Simulation summary

Crystal, Symmetry, Case, Theory, Remark, Result
monoclinic ZrO2, P21/c, "pair made of an Al-for-Zr substitution and a Ge-for-Zr substitution (Al_{Zr}–Ge_{Zr}), charge 0, spin 1/2, about C1 symmetry, nucleus: Zr with 7 O at 2.03 to 2.29 Å, 2.21 Å from the atom with the most spin", r2SCAN on HSE06 geometries, "a lower, rearranged state exists; the isotropic part lacks core polarization; in a test radical the isotropic part was over 25% off the all-electron value", ⁹¹Zr dipolar hyperfine term T (A∥ = a_iso + 2T) -0.90 MHz
amorphous InGaO_x (In/Ga = 1/5), -, "Ga atom (bonded to 4 O; 3.36 Å from the defect) at an O vacancy (charge 0; the missing O was bonded to 3 Ga; nearest metals Ga at 1.4 Å, Ga at 1.8 Å, Ga at 2.2 Å, Ga at 3.4 Å and Ga at 3.4 Å)", r²SCAN, such values missed their lab check; a learned potential made the glass, nuclear quadrupole coupling constant C_Q of ⁷¹Ga 24.7 MHz; EFG asymmetry parameter η 0.36